[HSE06] Be2SeS [I-42d], (110) surface, ending in Be2SeS over Be2SeS, from the bulk band edges: CBM depth below vacuum = 3.03 eV
[r²SCAN+rVV10] BiCa4OSb(110) surface [I4mm], half a layer of Ca termination above Ca2BiSbO, from the bulk band edges: CBM depth below vacuum = 1.46 eV
[HSE06] gallogermanate bromide sodalite (BrGa3Ge3Na4O12), (110) surface plane, half a layer of Na2O2Br termination above GaGe, from the bulk band edges: CBM depth below vacuum = 3.06 eV
[r2SCAN] BaMnPr2S5(101) surface [I4/mcm], Pr termination above S, from the bulk band edges (remark: 4f levels left out): CBM depth below vacuum = 2.77 eV
[r²SCAN+rVV10] Ba3GdInS6(10-11) surface [R-3c], half a layer of In termination above S, from the bulk band edges: CBM depth below vacuum = 3.00 eV
[r²SCAN+rVV10] C13H14Cl2N2Pb(001) surface [P2_1/m], Cl termination above 2 H, from the bulk band edges: CBM depth below vacuum = 2.61 eV
[HSE06] Cd2P3SbSn2(100) surface [C2], half a layer of SbP termination above Sn, from the bulk band edges: CBM depth below vacuum = 4.48 eV
[r2SCAN] Al2Ca3O8Ti(001) surface [P2_1], Ca2O2 termination above 2 O, from the bulk band edges: CBM depth below vacuum = 1.18 eV
[r2SCAN] strontium diselenite (SrSe2O5) [P-1], (100) surface plane, O termination above O and 2 Se, from the bulk band edges: CBM depth below vacuum = 3.07 eV
[r2SCAN] BaFe2S3(101) surface [Pm], S termination above Fe, from the bulk band edges: CBM depth below vacuum = 4.87 eV
[HSE06] KY2CuS4 [Cmcm], (130) surface, ending in half a plane of Cu over K, from the bulk band edges: CBM depth below vacuum = 2.94 eV
[HSE06] Cl3H6O6Rb3Te(11-20) surface [R-3c], Cl termination above 2 Rb, from the bulk band edges: CBM depth below vacuum = 1.81 eV
[r²SCAN+rVV10] Ag2Al2Se3Te(001) surface [C2], Se termination above Al, from the bulk band edges: CBM depth below vacuum = 4.25 eV
[r2SCAN] Mg2P4SiSn(101) surface [I-4], half a layer of P termination above Mg, P and Sn, from the bulk band edges: CBM depth below vacuum = 3.09 eV
[r²SCAN+rVV10] AgLaS2SeSr(011) surface [Cmcm], Ag termination above S, from the bulk band edges: CBM depth below vacuum = 3.93 eV
[HSE06] strontium manganite (SrMnO3) [C222_1], (001) surface plane, half a layer of SrO termination above O and Mn, from the bulk band edges: CBM depth below vacuum = 3.31 eV
[HSE06] Sr2SnO4 [P42/ncm], (110) surface, ending in Sr2SnO4 over O, from the bulk band edges: CBM depth below vacuum = 1.08 eV
[HSE06] Al3InSb4(210) surface [P-43m], Sb termination above InAl, from the bulk band edges: CBM depth below vacuum = 3.19 eV
[HSE06] Mg2Si2As3P [C2], (110) surface, ending in half a plane of As over Mg, from the bulk band edges: CBM depth below vacuum = 3.34 eV
[HSE06] germanium nitride (Ge3N4) [I-43d], (310) surface plane, 2 Ge termination above N, from the bulk band edges: CBM depth below vacuum = 3.29 eV
[r2SCAN] bismuth copper oxyselenide (BiCuOSe) [P4/nmm], (101) surface plane, Se termination above CuO, from the bulk band edges: CBM depth below vacuum = 4.47 eV
[r2SCAN] barium metaniobate (BaNb2O6) [Pmma], (001) surface plane, half a layer of O termination above O, from the bulk band edges: CBM depth below vacuum = 4.57 eV
[HSE06] BaSr3Bi2O [I4mm], (107) surface, ending in Bi over Sr (out of SrO) and Sr, from the bulk band edges: CBM depth below vacuum = 2.94 eV
[r2SCAN] BaFeH8Mg2(0001) surface [P-3m1], H termination above Ba, from the bulk band edges: CBM depth below vacuum = 2.14 eV